niobium zirconium vanadium silicide NbZrV2Si4 [Pmm2, no. 25] by DFT-r2SCAN → cell parameter a 3.548 Å, cell length b 7.199 Å, c-axis length 4.741 Å, density ρ 5.461 g/cm3, average nearest-neighbor distance 2.515 Å, minimum distance from Si to its nearest neighbors 2.437 Å
Co4C2AsCl [P-6m2, no. 187], at 8 GPa by DFT-r2SCAN → mean atomic volume 10 Å3/atom
MoSeTe, 2D slab, +1.5% uniaxial strain in its plane, at right angles to a shortest lattice vector, other dimensions held by DFT-PBE → lowest optical phonon frequency at Γ (imaginary shown as negative) 132.2 cm^-1
BiSbSeTe2, 2D slab by rVV10 → calculated lowest direct band-gap energy E_dir 1.030 eV